DFT results

TiMoN(110) (space group Imma) (7.4 Å thick film) was studied in PBEsol, where its workfunction equals 3.49 eV.
Within PBE+D3(BJ), a neutral Hf vacancy (next to 6 S) in Hf₃S₄Se₂ (space group P3̄m1) (36-atom supercell) (remark: doubtful: the moment doesn't fit the electron count, so bands are partly filled on this k-mesh) is found to have a calculated energy separation between the highest filled and lowest empty states of 0.000 eV.